Computed values

r²SCAN+rVV10 run on hexagonal Ti2GaC(0001)/hexagonal MoS2(0001) interface (remark: this method failed a lab check: work of separation) finished: separation work = 3.42 J/m2
r²SCAN+rVV10 run on Im-3m Ta(110) on Fm-3m ZrO2(111) (remark: this method failed a lab check: work of separation) finished: separation work = 2.30 J/m2
r²SCAN+rVV10 run on monoclinic NbAs2(20-1)/tetragonal CdSiAs2(110) interface (remark: this method failed a lab check: work of separation) finished: separation work = 1.18 J/m2
r²SCAN+rVV10 run on Pt(111) deposited on rock salt-structured LiF(110) (remark: this method failed a lab check: a work of adhesion's change between two substrates) finished: ideal work of separation (W_sep) = 0.590 J/m2, work of adhesion (capped at twice the metal surface energy) = 0.592 J/m2, angle of contact = 136 °
r²SCAN+rVV10 run on Au(001) deposited on Al2O3(01−12) (corundum type) (remark: this method failed a lab check: a work of adhesion's change between two substrates) finished: ideal work of separation (W_sep) = 0.880 J/m2, work of adhesion (capped at twice the metal surface energy) = 0.879 J/m2, angle of contact = 112 °; vs experiment: Au on Al2O3: work of adhesion = 0.265 J/m² (liquid metal, at metal's melting point)
r²SCAN+rVV10 run on Ru(0001) deposited on β-NaFeO2-structured LiGaO2(010) (remark: this method failed a lab check: a work of adhesion's change between two substrates) finished: ideal work of separation (W_sep) = 1.73 J/m2, work of adhesion (capped at twice the metal surface energy) = 1.73 J/m2, angle of contact = 118 °
r²SCAN+rVV10 run on L12 NbRh3(100)/cubic TaN(100) interface finished: separation work = 3.61 J/m2, shortest film–substrate distance = 2.34 Å, contact potential difference Φ(NbRh3) − Φ(TaN) = 1.58 eV
r²SCAN+rVV10 run on cubic ThN(111)/cubic HoTe(100) interface finished: separation work = 2.24 J/m2, shortest film–substrate distance = 2.14 Å, contact potential difference Φ(ThN) − Φ(HoTe) = 1.60 eV
r²SCAN+rVV10 run on P63/mcm Zr5Ge3(10-10) on I-42d CdGeAs2(110) (remark: this method failed a lab check: work of separation) finished: separation work = 2.53 J/m2
r²SCAN+rVV10 run on cubic TaC(100)/SiC(110) (F-43m) interface (remark: this method failed a lab check: work of separation) finished: separation work = 2.11 J/m2
r²SCAN+rVV10 run on P63/mmc TaS2(0001) on Fm-3m TaN(100) finished: separation work = 1.79 J/m2, shortest film–substrate distance = 2.56 Å, contact potential difference Φ(TaS2) − Φ(TaN) = 3.02 eV
r²SCAN+rVV10 run on orthorhombic RuGa2(001)/β-BaO2H2(10-1) interface finished: separation work = 0.732 J/m2, shortest film–substrate distance = 2.20 Å, dipole potential step across the interface = 2.35 eV